Computed values

ordered Ge₀.₈Si₀.₂ (space group C2/m) | PBE | E_form: 0.01 eV/atom
ordered W₀.₅Mo₀.₅Se₁.₇₅Te₀.₂₅ (space group Cm), +1.5% isotropic strain within the (100) plane | rVV10 | energy relative to the unstrained structure: 5.579 meV atom⁻¹ | mean in-plane stress σ∥ (positive = tensile): 2.660 GPa
IrO2 (space group P42/mnm) | r²SCAN | incompressibility: 299 GPa
TiSi (space group Cmmm), +1.5% biaxial strain in the (001) plane | r²SCAN | mean atomic volume: 14.7 Å³/atom
IrRuSi₄ (space group R-3m) | LDA (remark: doubtful: it includes the strain energy of another functional's geometry) | E_form: -0.39 eV/atom
Ga6P4SbAs (space group Pm), on the lattice of In6P4SbAs | PBEsol | average nearest-neighbor distance: 2.551 Å | mean distance d_avg of the 4 nearest atoms from the Ga site: 2.608 Å
Hf5NbN6 (space group P-3m1), +1% biaxial strain in the (0001) plane | LDA | mean atomic volume: 11.1 Å³/atom
Co2RhNiP2 (space group P-62m) | PBE (remark: doubtful) | electronic density of states near the Fermi level (within about 0.4 eV): 0.797 states/eV per atom | spin polarisation of the electronic states near the Fermi level: -43.99 %